Si-I, tungsten interstitial (W_i), in the lowest form on its migration path by DFT (PBEsol) (remark: the same calculation in r2SCAN missed its lab check) => one third of the trace of the isotropic elastic dipole tensor, Tr(P)/3, in the 0 charge state (positive if the defect expands the lattice) 0.6 eV